{"formula": "Al7BN8", "sg": "Cm, monoclinic", "case": "Zn_i defect, ordered alloy", "xc": "r²SCAN", "remark": "this charge state isn't settled", "Bader charge of the Zn atom in charge state -1 [e]": 0.72, "Bader charge of the Zn atom in charge state -2 [e]": 0.42}